Simulation summary

formula, space group, system, method, ΔH_f [eV/atom]
lithium ruthenium copper arsenide LiRu2CuAs2, P4mm, non-spin-polarized, r2SCAN+rVV10, -0.34